According to LAK with a full core hole on r²SCAN geometries, an O atom (neighbours Ga at 1.77 Å (which has 4 O), Zn at 1.94 Å (4 O), In at 2.15 Å (5 O); 1.8 Å from the defect) at an O vacancy (charge +2; the missing O was bonded to 1 In, 1 Ga and 1 Zn; nearest metals Ga at 2.2 Å, In at 2.3 Å, Zn at 2.3 Å, Zn at 2.7 Å and Zn at 3.2 Å) in non-crystalline InGaZnO4 formed by cooling at 3 kelvin per picosecond (1 eV broadening, energy scale calibrated to ZnO's measured peak) (remark: not checked against measurements; a learned potential made the glass) has an O K-edge absorption cross section at the 1st of 4 peaks of 1.07 Mb, an O K-edge XAS intensity at the top of peak 2 of 4 (as a cross section) of 0.63 Mb, an O K-edge absorption cross section at the 3rd of 4 peaks of 0.62 Mb and a σ_peak (O K-edge, peak 4 of 4) of 0.46 Mb.